Calculated properties

Formula  Space group  Functional  Remark  Result
Co2Pd3Ni3  Pmmm  HISS  doubtful: the cell isn't fully relaxed  density of states within about 0.2 eV of the Fermi energy 0.232 states/eV per atom; spin polarisation near the Fermi level -6.89 %; largest on-site spin moment 2.668 Bohr magnetons
Pb2Ca2SbBiSe  I4mm  HSE12  -  calculated bandgap energy 0.89 eV